oxygen loss from adsorbed N₂O (N₂O* → N₂* + O*) on the Ru(0001) slab carrying 1.9 preadsorbed C5H4Me groups per nm², surface cell area 1.59 nm² by harmonic transition-state theory on optB88-vdW//rev-vdW-DF2 (remark: the same calculation in rev-vdW-DF2 missed its lab check on clean surfaces' barriers) => log10 of the forward rate coefficient in s⁻¹ at 200 °C 12.1, log10 of the forward rate coefficient in s⁻¹ at 300 °C 12.3, log10 of the forward rate coefficient in s⁻¹ at 400 °C 12.4, log10(k_rev/s⁻¹) at 300 °C, per site at unit coverages -12.9, log10 of the reactive sticking probability at 300 °C, assuming no blocking by the layer 0.0
reaction Ir(Me-amd)(CO)2* → Ir(Me-amd)(CO)* + CO* on Ir(111) precovered with 5.0 C2H5 per nm², 1.61 nm² cell, Me-amd: N,N'-dimethylacetamidinate by harmonic transition-state theory on r2SCAN+rVV10//rev-vdW-DF2 (remark: the same calculation in rev-vdW-DF2 missed its lab check on clean surfaces' barriers; may be too fast, as any rise to the separated fragments isn't counted) => log10 of the forward rate coefficient in s⁻¹ at 200 °C 10.1, log10 of the forward rate coefficient in s⁻¹ at 300 °C 10.7, log10 of the forward rate coefficient in s⁻¹ at 400 °C 11.1, log10 of the reactive sticking probability at 300 °C, assuming no blocking by the layer 0.0
NO* + * → N* + O* on Rh(100), with * a surface site by harmonic transition-state theory on RPBE//rev-vdW-DF2 => log10 of the forward rate coefficient in s⁻¹ at 200 °C 4.6, log10 of the forward rate coefficient in s⁻¹ at 300 °C 5.9, log10 of the forward rate coefficient in s⁻¹ at 400 °C 6.9, log10(k_rev/s⁻¹) at 300 °C, per site at unit coverages 0.4
reaction AlH3(N(CH3)3)* → AlH3* + N(CH3)3* on Al-terminated θ-CuAl2(001) precovered with 3.3 (Cp) per nm², surface cell area 1.83 nm² by harmonic transition-state theory on RPBE//rev-vdW-DF2 (remark: the surface itself rearranges; an adsorbed state may be short-lived; the barrier may be far too high, as the path may not begin at the reactant's lowest pose; the saddle has no imaginary mode on a rigid slab; the layer rearranges into a higher form than its reference, and a lower one may exist; the search may have missed a lower arrangement of the layer; may be too fast, as any rise to the separated fragments isn't counted; the reactant is unbound in this method, so this means little) => log10 of the forward rate coefficient in s⁻¹ at 200 °C -0.7, log10 of the forward rate coefficient in s⁻¹ at 300 °C 1.8, log10 of the forward rate coefficient in s⁻¹ at 400 °C 3.5
Mo(CH₂CHCH₂)₄* → Mo(CH₂CHCH₂)₃* + CH₂CHCH₂* on Mo(110) precovered with 11.4 H atoms/nm², surface cell area 1.75 nm² by harmonic transition-state theory on optB88-vdW//rev-vdW-DF2 (remark: the same calculation in rev-vdW-DF2 missed its lab check on clean surfaces' barriers; may be too fast, as any rise to the separated fragments isn't counted) => log10 of the forward rate coefficient in s⁻¹ at 200 °C 1.9, log10 of the forward rate coefficient in s⁻¹ at 300 °C 3.9, log10 of the forward rate coefficient in s⁻¹ at 400 °C 5.3
the reaction Al(CH3CH(CH2)CH3)3* + RuCl4* → Al(CH3CH(CH2)CH3)3Cl* + RuCl3* on Al/Ru-terminated RuAl(110) by harmonic transition-state theory on RPBE//rev-vdW-DF2 (remark: only an estimate, as no saddle converged; further bonds break past the saddle) => log10 of the forward rate constant in site⁻¹ s⁻¹ at 200 °C and unit coverages -4.5, log10 of the forward rate constant in site⁻¹ s⁻¹ at 300 °C and unit coverages -1.4, log10 of the forward rate constant in site⁻¹ s⁻¹ at 400 °C and unit coverages 0.8, log10(k_rev/s⁻¹) at 300 °C, per site at unit coverages 6.0
the reaction Al(CH3)2Cl* + NiCl2* → Al(CH3)2Cl2* + NiCl* on Al-terminated Ni2Al3(10-11) by harmonic transition-state theory on optB88-vdW//rev-vdW-DF2 (remark: the same calculation in rev-vdW-DF2 missed its lab check on barriers; a lower path, on which other bonds change too, may exist) => log10 of the forward rate constant in site⁻¹ s⁻¹ at 200 °C and unit coverages 3.7, log10 of the forward rate constant in site⁻¹ s⁻¹ at 300 °C and unit coverages 5.3, log10 of the forward rate constant in site⁻¹ s⁻¹ at 400 °C and unit coverages 6.4, log10(k_rev/s⁻¹) at 300 °C, per site at unit coverages 4.8